Simulation summary

crystal; method; result
CsCl-type TiCo; rev-vdW-DF2; "Ti spin moment 0.00 μ_B; Co spin moment 0.83 μ_B"
D88 pentatitanium trisilicide; r2SCAN0; Ti spin moment 0.51 μ_B
Heusler Pd2TiIn; PBE+D3; Ti spin moment 0.00 μ_B